First-principles data

Task: estimate the PBEsol+DMFT result for B2 MnPd (Pm-3m, #221) (remark: not the ground state).
Answer: largest persistent d-electron local moment in the paramagnet 3.977 μB and largest instantaneous d-shell magnetic moment 4.052 μB